Computed values

Q: What does r2SCAN meta-GGA give for intermetallic HfPdZn11 (space group C2/m, No. 12)?
A: The electric field gradient Vzz at Hf is -4.41 ×10²¹ V/m², the quadrupole asymmetry parameter for hafnium is 0.49, the magnitude of CQ(Hf) is 359 MHz, the maximum hafnium nuclear quadrupole resonance (NQR) frequency is 75.0 MHz, the electric field gradient Vzz at Pd is -1.66 ×10²¹ V/m² and the quadrupole asymmetry parameter for palladium is 0.25.

Task: estimate the r2SCAN meta-GGA result for Rh2SiSb (space group Pmn21).
Answer: electric field gradient Vzz at Si 3.24 ×10²¹ V/m², quadrupole asymmetry parameter for silicon 0.71, electric field gradient Vzz at Sb -14.1 ×10²¹ V/m², quadrupole asymmetry parameter for antimony 0.41, magnitude of CQ(Sb) 185 MHz and maximum antimony nuclear quadrupole resonance (NQR) frequency 53.8 MHz